Computed values

interstitial O in amorphous In-Ga-Zn oxide (In:Ga:Zn = 1:3:6), mean over sites by HSE06 (relaxed in HSE06) (remark: a learned potential made the glass; not checked against measurements; it may sooner change its charge at most sites; a lower hop is often missed) → lowest single-hop barrier (charge 0, the O-O bond passes to another pair of O) 1.43 eV